DFT-HSE06 predicts that Cd2ZnSeTe2 (I-4m2, #119) has an average electron effective mass of 0.11 m_e. PET-MAD-S 1.6 (machine-learned potential) gives Zn4SiGeO8 (F-43m) a frequency of the lowest Γ-point optical mode (negative values denote imaginary frequencies) of 94.30 cm⁻¹, a mean κ_lat (T = 300 K) of 8.428 W/m-K and an average lattice thermal conductivity of the isotopically pure crystal at 300 K of 8.571 W/m-K.